First-principles data

Compound	System	Functional	Remark	Ground-state IAO charge of Si [e]
HfO2/SiO2 on Si0.75Ge0.25(001) strained to Si	Si atom (bonded to 2 O at 1.59 to 1.62 Å, 1 Ge at 2.37 Å and 1 Si at 2.37 Å; bonded to the added O; 0.4 Å into the Si0.75Ge0.25 from the Si0.75Ge0.25/SiO2 interface at the channel's upper face) at a Si dangling bond (backed by one Ge, one O and one Si) with added O (charge -1; 0.3 Å into the amorphous SiO2 from the Si0.75Ge0.25/SiO2 interface at the channel's upper face) in a stack	HSE	one small model of the interface; the alloy is an ordered stand-in	1.12
(001)-oriented monoclinic HfO$_{2}$ on amorphous SiO$_{2}$	Si atom (bonded to 3 O at 1.69 to 1.75 Å and 1 Hf at 2.69 Å; 1.4 Å from the defect's centre; 0.6 Å into the amorphous SiO2 from the interface) at an O vacancy (charge -1; spin moment 1 μB; 0.6 Å into the amorphous SiO2 from the interface) in a stack	HSE	one small model of the interface	1.05